DFT results

Within r2SCAN, a Ga atom (with a share of the trapped electrons; neighbours O at 1.89, 1.90 and 1.93 Å; nearest metal Zn at 2.42 Å; 3.73 Å from the defect) at interstitial H (charge -1; as a hydroxyl; nearest metals Zn at 2.4 Å, Zn at 2.6 Å, In at 2.8 Å, Zn at 3.2 Å and In at 3.3 Å) in low-density amorphous structure of InGaZnO4 at 5.53 grams per cubic centimetre (remark: not checked against measurements; a learned potential made the glass; metals trap two of the electrons, and in HSE06 such forms are almost never as stable as charge +1; without the cell's charged background, about 0.2 eV higher per unit of positive charge; with the core hole its sign may differ) is found to have an initial-state chemical shift of the Ga 1s binding energy from its mean in the defect-free film of -0.16 eV and a ΔE_B(Ga 1s, initial state) with respect to the same site in the defect-free cell of -0.01 eV.
Within RPBE + transition-state theory with r²SCAN vibrations, the Si atom adsorbed on the Si-terminated C40-NbSi2(10-11) surface (topmost atoms moved to the most favorable positions found, as-cut periodicity retained) (remark: the same calculation in r2SCAN missed its lab check on pure metals' adatoms; this form of the face wouldn't be stable in equilibrium) is found to have a base-10 logarithm of the defect diffusion coefficient (cm²/s) parallel to [010] at 300 °C of -4.8.
an isolated neutral Ti–Ir atom pair (energetically lowest electronic state obtained) was studied in scalar-relativistic r²SCAN, where its E(next) − E(lowest) for the electron configurations found at R = 1 Å equals 0.75 eV, its E(next) − E(lowest) for the electron configurations found at R = 1.1 Å equals 0.54 eV, its E(next) − E(lowest) for the electron configurations found at R = 1.2 Å equals 0.24 eV, its E(next) − E(lowest) for the electron configurations found at R = 1.3 Å equals 0.08 eV, its E(next) − E(lowest) for the electron configurations found at R = 1.4 Å equals 0.40 eV and its E(next) − E(lowest) for the electron configurations found at R = 1.5 Å equals 0.68 eV.
A free-standing 0.6 nm diameter [100] nanowire of TaP in I41md (6 atoms per repeat, as Ta3P3) was studied in PBEsol + non-self-consistent spin-orbit coupling on rescaled r²SCAN geometries, where its density of states at the Fermi level equals 0.558 states/(eV atom).
a perovskite cell of 8 SrTiO3 units with 4 of its strontium atoms replaced by barium (one quasi-random cell, stress-free, space group Cc) was studied in PBEsol (remark: not checked against measurements), where its frequency of the lowest optical mode at Γ in the 40-atom cell without LO-TO splitting equals 91 cm⁻¹ and its highest optical phonon frequency at q = 0 (40-atom cell, no non-analytical correction) equals 798 cm⁻¹.
the product complex of the gas-phase reaction Hf(CH3O)(MeCp)2(CH3) + SiH(NH2)3 → HfH(CH3O)(MeCp)2 + Si(CH3)(NH2)3 (singlet; second reactant: a molecular model of a hydride on nitride; surface modeled: silicon nitride) was studied in r²SCAN-D4//ωB97X-D3(BJ) (remark: not checked against measurements), where its ΔH(298 K) relative to separated reactants equals -52.3 kJ mol⁻¹.
Within ωB97X-D3(BJ), gaseous Ru(iPrCp)⁻ (triplet, anion of: (isopropylcyclopentadienyl)ruthenium) (remark: a ground state's spin is unsure) is found to have a minimum center–ligand bond length r(Ru–C) of 2.095 angstrom and a longest centre–ligand distance r_max(Ru–C) of 2.184 angstrom.
Within LC-ωPBE-D3(BJ)/SMD//B3LYP-D4 with no outer waters, the aqueous conversion of [Sc(HO2)(H2O)5]²⁺ (distorted pentagonal bipyramidal, singlet, ligand bound by 1 O and 1 OH, protonated at coordinated O) to [Sc(HO2)(H2O)6]²⁺ (dodecahedral, singlet, ligand bound by 1 O and 1 OH, protonated at coordinated O) (balanced by liquid water; ligand, in any protonation state: peroxide) (remark: not checked against measurements) is found to have a ΔG° at 25 °C of 21.0 kJ mol⁻¹.